TiWGe$_2$Si$_2$ (110) in F222, orthorhombic (d$_{slab}$ = 6.2 Å) was studied in DFT-LDA, where its WF equals 4.47 eV. A 2D sheet of HfSeTe was studied in DFT (PBE) (remark: doubtful), where its WF equals 4.60 eV. AgAl (11-20) in R-3m, rhombohedral (d$_{slab}$ = 13.3 Å) was studied in DFT (PBE), where its WF equals 4.32 eV. Within DFT (PBE), TiVGe$_4$ (110) in F222, orthorhombic (d$_{slab}$ = 8.6 Å) is found to have a WF of 4.00 eV. Within DFT-LDA, a 2D sheet of ZrSnSe$_4$ in P2/m, monoclinic (3-layer stack) is found to have a WF of 6.12 eV. Within DFT (PBE), Ru$_2$NiAl$_3$ (010) in Cmmm, orthorhombic (d$_{slab}$ = 6.2 Å) is found to have a WF of 4.86 eV. Within PBE+D3(BJ), a 2D sheet of TiSSe in P3m1, trigonal (5-layer stack) (remark: doubtful) is found to have a WF of 5.41 eV. Within DFT (PBE), Zr$_2$Ga (101) in I4/mcm, tetragonal (d$_{slab}$ = 10.5 Å) is found to have a WF of 3.60 eV.